HfSnO4 (Cmmm), +1% biaxial strain in the (001) plane / r2SCAN / mean electronic relative permittivity 4.258
cubic Al₃TiCo₄ (#229) / PET-OMat-S (machine-learned potential) (remark: without LO-TO splitting) / highest zone-center phonon 364 cm⁻¹
orthorhombic Ga₅P₄As (#44) / SevenNet-l3i5 (machine-learned potential) / elastic Debye temperature 352.9 K
Li2TaNbO6 (R3) / PET-OMat-S (machine-learned potential) / volume 12 Å³ per atom
tetragonal NbTaO₅ (#107) / r2SCAN (remark: doubtful: it includes the strain energy of another functional's geometry) / formation energy -2.8 eV per atom
C, sheet, -0.8% biaxial strain in its plane / PET-OMat-S (machine-learned potential) / lowest optical phonon at the zone centre (negative if imaginary) 862.3 cm⁻¹
Zn5S3Se2 (R3m) / LDA / lattice constant a 3.826 Å / lattice constant c 47.01 Å / density 4.857 g/cm³ / mean distance to the nearest neighbour 2.328 Å / shortest distance from Se to its first shell of neighbours 2.379 Å / longest distance from Se to its first shell of neighbours 2.415 Å
orthorhombic TiSi₂O₆ (#21), -3% (001) biaxial strain / r2SCAN0 / calculated band gap 7.0 eV